formula & symmetry & theory & atomic volume [A^3/atom] \\
\hline
tetragonal RbNaTa$_2$O$_6$ & P4/mmm & r²SCAN & 12.7 \\
cubic K$_3$BiO$_3$ & P2$_1$3 & r²SCAN & 21.0 \\